First-principles data

When Ti4TaNb3Ru8 (space group R-3m) is calculated with PBEsol+DMFT, the largest lasting moment of a d shell in the paramagnet is 0.132 μB and the largest instantaneous moment of a d shell is 1.724 μB.